Computed values

crystal & symmetry & case & theory & result \\
\hline
zircon-type LuVO$_4$ & - & +2.4% equibiaxial strain in (001), other strain components zero & PBEsol & energy relative to the unstrained cell 13.26 meV/atom; mean in-plane stress, positive in tension 6.476 GPa \\
Mg$_3$ZnO$_4$ & P3m1, trigonal & uniaxial ε_[0001] = +2%, ε$_⊥$ = 0 & PET-MAD-S 1.6 (machine-learned potential) & energy relative to the unstrained cell 3.189 meV/atom; uniaxial stress, positive in tension 4.238 GPa \\
BaSrBi$_2$S$_5$ & Cm, monoclinic & under +2.4% shear between [100] and [010] & PBEsol & energy relative to the unstrained cell 1.220 meV/atom; shear stress 0.569 GPa \\
In$_4$AsPBi$_2$ & I$\bar{4}$, tetragonal & +0.75% (001) biaxial strain & PBEsol & energy relative to the unstrained cell 0.636 meV/atom; mean in-plane stress, positive in tension 0.424 GPa \\
Pb$_5$Se$_4$Te & C2/m, monoclinic & uniaxial strain ε = +0.75% along [001] & GFN1-xTB (tight binding) & energy relative to the unstrained cell 0.246 meV/atom; uniaxial stress, positive in tension 0.399 GPa \\
In2AlBN4 & I-4 & +1% uniaxial strain along [110] & PET-OMat-S (machine-learned potential) & energy relative to the unstrained cell 0.949 meV/atom; uniaxial stress, positive in tension 2.566 GPa \\
Sc$_4$Se$_3$SCl$_4$ & Fmm2, orthorhombic & +2% equibiaxial strain in (001), other strain components zero & rVV10 & energy relative to the unstrained cell 7.613 meV/atom; mean in-plane stress, positive in tension 2.371 GPa \\
TiNi2 & Fd-3m & -1.6% uniaxial strain along [001] & EAM (force field) & energy relative to the unstrained cell 1.576 meV/atom; uniaxial stress, positive in tension -2.474 GPa \\
AlGa$_3$P$_4$ & P3m1, trigonal & under +1.8% shear between [0001] and [1$\bar{1}$00] & r2SCAN & energy relative to the unstrained cell 0.922 meV/atom; shear stress 0.806 GPa \\
Al$_3$BN$_2$P$_2$ & P$\bar{4}$m2, tetragonal & +0.8% (001) biaxial strain & r2SCAN & energy relative to the unstrained cell 1.228 meV/atom; mean in-plane stress, positive in tension 1.892 GPa \\
ThNF & R$\bar{3}$m, rhombohedral & +2.25% equibiaxial strain in (0001), other strain components zero & PBEsol & energy relative to the unstrained cell 16.68 meV/atom; mean in-plane stress, positive in tension 7.300 GPa \\
Pd2Si3 & P63/mmc & +2.4% uniaxial strain along [0001], other dimensions held & PET-OMat-S (machine-learned potential) & energy relative to the unstrained cell 6.257 meV/atom; uniaxial stress, positive in tension 5.014 GPa \\
baddeleyite-type TiO$_2$ & P2$_1$/c, monoclinic & -1.5% (001) biaxial strain & PET-MAD-S 1.6 (machine-learned potential) & energy relative to the unstrained cell 4.468 meV/atom; mean in-plane stress, positive in tension -5.312 GPa \\
beta-GaS & P6$_3$/mmc, hexagonal & uniaxial strain ε = +1% along [11$\bar{2}$0] & r2SCAN+D3(BJ) & energy relative to the unstrained cell 0.744 meV/atom; uniaxial stress, positive in tension 1.100 GPa \\
wurtzite CdSe & - & -0.5% (0001) biaxial strain & PBEsol & energy relative to the unstrained cell 0.445 meV/atom; mean in-plane stress, positive in tension -0.427 GPa \\
thortveitite-type In2Ge2O7 & C2/m & +0.5% biaxial strain in the (001) plane & vdW-DF & energy relative to the unstrained cell 0.312 meV/atom; mean in-plane stress, positive in tension 0.682 GPa \\
GaAl2N3 & P3m1 & +1% biaxial strain in the (0001) plane & PET-OMat-S (machine-learned potential) & energy relative to the unstrained cell 3.026 meV/atom; mean in-plane stress, positive in tension 4.329 GPa \\
Ba$_2$Sn$_3$O$_8$ & C2/m, monoclinic & -1.5% (001) biaxial strain & r2SCAN+D3(BJ)-ATM & energy relative to the unstrained cell 3.095 meV/atom; mean in-plane stress, positive in tension -2.078 GPa \\
PtS & P4$_2$/mmc, tetragonal & uniaxial strain ε = +2% along [100] & LDA & energy relative to the unstrained cell 3.505 meV/atom; uniaxial stress, positive in tension 3.131 GPa \\
MoAs & P$\bar{6}$m2, hexagonal & uniaxial strain ε = -3% along [0001] & SevenNet-0 (machine-learned potential) & energy relative to the unstrained cell 8.147 meV/atom; uniaxial stress, positive in tension -5.484 GPa \\
Cd$_4$SeTe$_3$ & Pm, monoclinic & -1.5% equibiaxial strain in (001), other strain components zero & PBEsol & energy relative to the unstrained cell 4.636 meV/atom; mean in-plane stress, positive in tension -1.567 GPa \\
AgAuCl$_4$ & C2/c, monoclinic & +2% equibiaxial strain in (001), other strain components zero & r2SCAN+D3(BJ)-ATM+SOC & energy relative to the unstrained cell 1.864 meV/atom; mean in-plane stress, positive in tension 0.561 GPa \\
Ta$_2$WO$_8$ & Cm, monoclinic & +1.5% (001) biaxial strain & PBEsol & energy relative to the unstrained cell 10.33 meV/atom; mean in-plane stress, positive in tension 7.944 GPa \\
Ga$_4$NP$_2$As & Cm, monoclinic & +2.4% (001) biaxial strain & BEEF-vdW & energy relative to the unstrained cell 10.08 meV/atom; mean in-plane stress, positive in tension 3.471 GPa \\